First-principles data

| compound | theory | result |
|---|---|---|
| Al-doped 4H-SiC (10^20.15 cm⁻³) grown at 2200 °C with an anion share of 0.8 | Our DFT code (r²SCAN) | log10 of the hole concentration in cm⁻³ 19.66; solid solubility as log10(atoms/cm³) 20.62; dopant chemical potential relative to saturation -0.506 eV |
| AlSb grown in a hydrogen ambient (10^−3 bar, 530 °C, anion share 0.5) with Zn at a doping level of 10^18.5 cm⁻³ and given a post-growth anneal at 350 °C | VASP (PBEsol) | log10 of the hole concentration in cm⁻³ 18.50; acceptor level EA 0.0303 eV; log10 of the compensating charge density in cm⁻³ 12.61; dopant chemical potential relative to saturation -0.540 eV |
| crystal of ZnTe grown at anion share 0.5 and a temperature of 1000 °C, with arsenic doping of 10^19.25 per cm³ | Our DFT code (r²SCAN) | log10 of the hole concentration in cm⁻³ 19.26; acceptor level EA 0.0447 eV; log10 of the compensating charge density in cm⁻³ 12.85; dopant chemical potential relative to saturation -0.524 eV |
| SiGe grown at 900 °C with 10% Ge and B doping of 10^18.5 cm⁻³ | HSE (25% exact exchange in Si, 33% in Ge) defect energies with mass action | log10 of the hole concentration in cm⁻³ 18.50; dopant chemical potential relative to saturation -0.145 eV |